When an In atom (bonded to 5 O at 2.09 to 2.54 Å) in a-InGaZnO (In:Ga:Zn = 5:1:6) (no defects, quench #1) is calculated with r²SCAN with semicore states (remark: such values missed their lab check, which had only other elements; a learned potential made the glass), the quadrupole coupling C_Q of ¹¹⁵In is 309 MHz.
When the gas-phase reaction RuF2 → RuF + F is calculated with a collision-limit estimate on ωB97M-V//PBE0-D3(BJ) (remark: not checked against measurements; unsure, as CCSD(T) disagrees; spin-orbit coupling is treated only roughly), the log10 of an upper bound on the high-pressure rate constant in s⁻¹ (200 °C) is -38.6, the log10 of an upper bound on the high-pressure rate constant in s⁻¹ (300 °C) is -29.0 and the log10 of an upper bound on the high-pressure rate constant in s⁻¹ (400 °C) is -22.2.